Calculated properties

According to DFT-PBE, MnWO4 [P6_3mc, hexagonal] has a calculated density of 3.03 g/cm³, an energy relative to competing phases of -33 meV per atom and an atomization energy per atom of 6.10 eV per atom. When MnWO4 (huebnerite, P2/c) is measured, the density is 7.12 g/cm³. According to DFT (r2SCAN), MoBe [Pm-3m, cubic] has a calculated density of 7.29 g/cm³, an energy relative to competing phases of 481 meV per atom and a density of states at the Fermi level of 0.82 per eV per atom.